Calculated properties

* rhombohedral BaBiO₃: HSE06 theoretical direct gap Eg,dir 2.051 eV
* Sc2NiB4 (Ibam), on the lattice of Sc2NiC4: BEEF-vdW mean density of states in a window of roughly ±0.4 eV centred on EF 0.455 states/eV per atom
* MgAuSn₂ (Cmcm): HSE06 mean density of states in a window of roughly ±0.2 eV centred on EF 0.321 states/eV per atom
* AgNi₇ (R3̄m): r2SCAN mean density of states in a window of roughly ±0.2 eV centred on EF 1.198 states/eV per atom, spin polarization around the Fermi energy -75.90 %, largest on-site spin moment 0.783 Bohr magnetons
* AuCu₂GaTe₄ (Fmm2): r2SCAN-L mean density of states in a window of roughly ±0.4 eV centred on EF 0.549 states/eV per atom
* LaGa2Si2 (P-3m1), on the lattice of LaAl2Si2: r2SCAN bulk elastic modulus 74 GPa
* TiNbMn4 (F-43m): PBEsol magnetic moment per atom 0.35 μB per atom
* MnTiMoCo (P4mm): PET-OMat-S (machine-learned potential) frequency of the lowest Γ-point optical mode (negative values denote imaginary frequencies) 154.7 cm⁻¹
* BaIrF6 (R-3m), +3% uniaxial strain along [11-20], other dimensions held: SevenNet-0 (machine-learned potential) strain energy Es 2.091 meV per atom, σ (uniaxial, tension positive) 1.285 GPa
* Ti3Co5Al4 (Pmm2): r2SCAN (remark: doubtful: it includes the strain energy of another functional's geometry) ΔEf -0.38 eV atom⁻¹
* Hf₄SnC₃ (P6₃/mmc): r2SCAN volume per atom 14.8 Å^3/atom
* Na₂NiCl₅ (I4mm): r2SCAN (remark: doubtful) conduction-band effective mass 2.47 m_e
* CuCN2 (R-3m), -4.5% uniaxial strain along [0001], other dimensions held: MACE-MPA-0 (machine-learned potential) strain energy Es 20.23 meV per atom, σ (uniaxial, tension positive) -14.94 GPa
* CaLaIrZn (Amm2), -2.25% [001] uniaxial strain: HSEsol+SOC mean density of states in a window of roughly ±0.2 eV centred on EF 0.516 states/eV per atom, ⟨vF⟩ 4.114 10⁵ m/s, strain energy Es 2.423 meV per atom, σ (uniaxial, tension positive) -1.419 GPa
* Na3LaCl6 (R3): PET-OMat-S (machine-learned potential) elastic constant C44 8.16 GPa, isotropic Poisson ratio (VRH) 0.326, aggregate compressional wave velocity VP 3.446 km s⁻¹, polycrystalline transverse sound velocity 1.752 km s⁻¹, elastic Debye temperature θD 191.3 K
* ZrRuSi₄C₆ (Pmm2): HSE06 (remark: doubtful: it includes the strain energy of another functional's geometry) ΔEf 0.01 eV atom⁻¹
* SrNiPt₃S₅O₃ (Cm): PET-OMat-S (machine-learned potential) bulk elastic modulus 49 GPa
* MnPtPdNi (P2/m): MACE-MPA-0 (machine-learned potential) (remark: without LO-TO splitting) top zone-centre optical mode 236 cm⁻¹
* MoPt₅Cu₄ (P4/mmm), +2% (001) biaxial strain, out-of-plane dimension fixed: SOGGA theoretical band-gap energy 0.00 eV
* Zn2GeSiAs4 (I-42m): r2SCAN ΔEf -0.22 eV atom⁻¹
* In₃Al₄AsBi₆ (R3m), +0.8% [0001] uniaxial strain: PBEsol strain energy Es 0.421 meV per atom, σ (uniaxial, tension positive) 0.524 GPa
* Al₄N₃P (Cm), with the lattice vectors of Ga₄N₃P: r2SCAN onset energy of strong light absorption (abs. coeff. 10/μm) 4.046 eV, reflectance R at λ = 589 nm 19.18 %, refractive index at 589 nm 2.557, absorption index k at 589 nm 0.053, refractive index at 193 nm 2.771, absorption index k at 193 nm 1.603
* SrAg3Al2 (P6/mmm): SevenNet-0 (machine-learned potential) G_VRH 19.29 GPa, Young's modulus (Voigt–Reuss–Hill average) 52.25 GPa, elastic constant C11 75.06 GPa, elastic constant C12 41.09 GPa, elastic constant C13 53.99 GPa, elastic constant C33 108.6 GPa
* TaMoNiAl9 (R3): r2SCAN mean density of states in a window of roughly ±0.4 eV centred on EF 0.436 states/eV per atom
* NiAu6In2 (C2/m): r2SCAN ΔEf -0.09 eV atom⁻¹
* Au₂Cu (Cmcm), (001) biaxial strain, ε = -1%: PET-MAD-S 1.6 (machine-learned potential) strain energy Es 1.277 meV per atom, average in-plane stress (σxx + σyy)/2 (tensile > 0) -1.308 GPa
* Hg3Zn5S5Se3 (P3m1), +0.5% biaxial strain in the (0001) plane: Stillinger-Weber (force field) volume per atom 22.9 Å^3/atom
* Nb2SnTe6 (C2/m): HSE06 (remark: doubtful: it includes the strain energy of another functional's geometry) ΔEf -0.40 eV atom⁻¹
* MoIr (Pnma): PBEsol reflectance R at λ = 589 nm 59.84 %, refractive index at 193 nm 1.174
* TiVCo₄ (F4̄3m): MACE-MPA-0 (machine-learned potential) ΔEf -0.16 eV atom⁻¹
* Ti₂WHf₃ (P4/mmm): MACE-MPA-0 (machine-learned potential) elastic constant C44 33.35 GPa, isotropic Poisson ratio (VRH) 0.386, aggregate compressional wave velocity VP 3.426 km s⁻¹, polycrystalline transverse sound velocity 1.477 km s⁻¹, elastic Debye temperature θD 183.9 K
* Am₄AsP₃ (Pm3̄m): PBEsol ΔEf -1.25 eV atom⁻¹